Simulation summary

Formula; Space group; System; Functional; Result
SrBiAsO6; P312; -1.2% (0001) biaxial strain; DFT-PBEsol; lowest optical phonon at the zone centre (negative if imaginary) 104.5 cm⁻¹
NaYSeTe; I2_12_12_1; -; DFT-r2SCAN; "lowest optical phonon at the zone centre (negative if imaginary) 57.78 cm⁻¹; mean electronic relative permittivity 5.005; long-wavelength refractive index (mean over directions) 2.237"
AgZnSn; F-43m; -; DFT-HSE06; lowest optical phonon at the zone centre (negative if imaginary) 95.17 cm⁻¹
BaPdRhGe2; I-4m2; -; DFT-PBEsol; "lowest optical phonon at the zone centre (negative if imaginary) 89.13 cm⁻¹; resistivity from phonons at 300 K (in the basal plane) 42.62 μΩ cm; resistivity from phonons at 300 K (along c) 45.06 μΩ cm; electron-phonon coupling constant λ 0.504; electrons' mean free path at 300 K 3.904 nm"